Crystal  System  Method  Remark  Highest single-atom fluorine recoil energy in the target [eV]
fluorinated m-HfO2(-111) (18.3 F/nm²)  one impact of a neutral 50 eV Ar atom, incident at 75° from the normal, on a line that passes 1.62 Å from F 0.6 Å above the top and 1.93 Å from F 1.8 Å above the top, slab at 0 K  r2SCAN molecular dynamics  one trajectory, not a mean  6.75